Cd6Se5Te in R3, neutral Se-on-Cd antisite (site 3 of 4), 24-atom supercell, referenced to the pure elements / DFT-PBEsol / formation energy E_f: 2.60 eV
BBi2Ga in P3m1, neutral B vacancy, 36-atom supercell, referenced to the pure elements / PET-OMat-S (machine-learned potential) / formation energy E_f: -2.00 eV
Al3S4 (aluminum sulfide) in Fd-3m, neutral Al vacancy (6-fold site), Al-rich environment, 56 atoms per supercell / AM05 (remark: doubtful) / formation energy E_f: -1.38 eV
WMoSe4 in P-6m2, neutral Se vacancy (next to 3 W), under +0.75% of biaxial strain in the (0001) plane, 24-atom cell, from the pure elements / optB88-vdW (remark: doubtful: it includes the strain energy of another functional's geometry) / formation energy E_f: 2.83 eV
pyrite-type PtSb2, neutral Pt vacancy, Pt-rich environment, 24 atoms per supercell / MACE-MPA-0 (machine-learned potential) / formation energy E_f: 2.71 eV
Sn2PtS6 (tin platinum sulfide) in P-3m1, neutral Sn-on-Pt antisite, 36-atom supercell, referenced to the pure elements / rev-vdW-DF2 (remark: doubtful: it includes the strain energy of another functional's geometry) / formation energy E_f: 0.09 eV
Al2AsP in R3m, neutral Al-on-P antisite, biaxially strained by +4.5% in the (0001) plane ({111} in cubic notation), cell of 28 atoms, elemental reference states / r²SCAN+D3(BJ) (remark: doubtful: it includes the strain energy of another functional's geometry) / formation energy E_f: 3.86 eV
VW2N3 (vanadium tungsten nitride) in P-6m2, neutral W-on-vanadium antisite, 24-atom supercell, referenced to the pure elements / PET-OMAD-S (machine-learned potential) / formation energy E_f: 2.46 eV
ZrTa4C5 (zirconium tantalum carbide) in I4/m, neutral Ta vacancy, 30-atom supercell, referenced to the pure elements / MACE-MPA-0 (machine-learned potential) / formation energy E_f: 4.57 eV
Ca4In2N (calcium indium nitride) in I41/amd, neutral N vacancy, 28-atom supercell, referenced to the pure elements / DFT-r2SCAN (remark: doubtful: it includes the strain energy of another functional's geometry) / formation energy E_f: 3.27 eV
AlAs2Ga2Sb in P1, neutral Ga vacancy (site 2 of 4), 24-atom supercell, referenced to the pure elements / DFT-PBEsol (remark: doubtful: it includes the strain energy of another functional's geometry) / formation energy E_f: 2.59 eV
TiPtSi (titanium platinum silicide) in Pnma, neutral Si vacancy, 24-atom supercell, referenced to the pure elements / DFT-PBE (remark: doubtful: it includes the strain energy of another functional's geometry) / formation energy E_f: 2.63 eV
ScBi2FeO6 (scandium bismuth iron oxide) in R3, neutral O vacancy (site 1 of 2), 30-atom supercell, referenced to the pure elements / DFT-PBEsol (remark: not the ground state) / formation energy E_f: 3.98 eV
Nb2O5 (niobium oxide), neutral O vacancy (site 1 of 5) in a sheet, O-rich environment, 28 atoms per supercell / DFT-PBE (remark: doubtful: it includes the strain energy of another functional's geometry) / formation energy E_f: 5.61 eV
AsGa6P5 in Cm, neutral Ga vacancy (site 6 of 6), 36-atom supercell, referenced to the pure elements / SevenNet-0 (machine-learned potential) / formation energy E_f: 1.67 eV
Li5CuCl6 (lithium copper chloride) in P3m1, neutral Li vacancy (site 3 of 5), 36-atom supercell, referenced to the pure elements / vdW-DF (remark: doubtful: it includes the strain energy of another functional's geometry) / formation energy E_f: 3.63 eV